r²SCAN+rVV10 predicts that δ-Ni2Si(001)/pyrite-type PdAs2(100), lattice match 2 has a work of separation of 2.35 J/m², a shortest distance across of 2.24 Å and a contact potential of -0.603 eV.

r²SCAN+rVV10 gives cubic La(111)/orthorhombic Nb2C(201) a work of separation of 3.18 J/m², a shortest distance across of 2.59 Å and a contact potential of -0.478 eV.

r²SCAN+rVV10 gives orthorhombic Sr2Ta2O7(010)/rhombohedral AlF3(10-14) a work of separation of 1.06 J/m², a shortest distance across of 1.96 Å and an interface dipole of -4.61 eV.

r²SCAN+rVV10 gives tetragonal Cu2ZnSnSe4(100)/antifluorite Na2O(110) a work of separation of 0.693 J/m², a shortest distance across of 1.86 Å and an interface dipole of 1.74 eV.

r²SCAN+rVV10 with HSE06 band edges gives hexagonal Hf(10-10)/orthorhombic MgGeN2(100) (remark: this method failed a lab check: a barrier's change between two metals on one substrate) an electron barrier of 1.51 eV and a hole barrier of 2.65 eV.

r²SCAN+rVV10 gives Ag2GeTe3 (space group No. 44) a bulk modulus of 47 GPa.

r²SCAN+rVV10 predicts that β′-NbRu(111)/α-W(111), lattice match 4 has a work of separation of 6.77 J/m², a shortest distance across of 2.74 Å and a contact potential of -1.21 eV.

r²SCAN+rVV10 predicts that orthorhombic SiSe2(100)/hexagonal WSe2(0001) has a work of separation of 0.161 J/m², a shortest distance across of 3.63 Å and an interface dipole of -0.0615 eV.

r²SCAN+rVV10 gives I4122 CdAs2(110) on P4mm BaTiO3(210) a work of separation of 0.983 J/m², a shortest distance across of 2.08 Å and an interface dipole of 1.83 eV.

r²SCAN+rVV10 gives monoclinic Ag2SiS3(10-1)/hexagonal WSe2(0001) a work of separation of 0.226 J/m², a shortest distance across of 2.84 Å and an interface dipole of 0.370 eV.

r2SCAN meta-GGA predicts that TbCr2Si2C (space group P4/mmm) has a bulk modulus of 156 GPa.

r²SCAN+rVV10 with HSE06 band edges gives the monoclinic Cu2SiSe3(010)/orthorhombic CaBr2(010) heterojunction a valence offset (film less substrate) of 2.36 eV and a conduction offset (film less substrate) of -2.11 eV.

r²SCAN+rVV10 gives tetragonal Ga2AsP(112) [zincblende (110)]/tetragonal Si3Ge(112) [diamond structure (110)] a work of separation of 2.57 J/m², a shortest distance across of 2.29 Å and an interface dipole of -0.166 eV.

r²SCAN+rVV10 with HSE06 band edges gives P6/mmm CoSn(10-10) on Pna21 ZnGeN2(120) (remark: this method failed a lab check: a barrier's change between two metals on one substrate) an electron barrier of 1.42 eV and a hole barrier of 1.84 eV.

r²SCAN+rVV10 with HSE06 band edges predicts that the tetragonal InPS4(100)/monoclinic Ga2O3(100) heterojunction has a valence offset (film less substrate) of 0.639 eV and a conduction offset (film less substrate) of -0.0625 eV.

r²SCAN+rVV10 gives I-43d Bi4Ge3O12(110) on R-3m NaYS2(10-11) a work of separation of 0.956 J/m², a shortest distance across of 2.15 Å and an interface dipole of 0.0114 eV.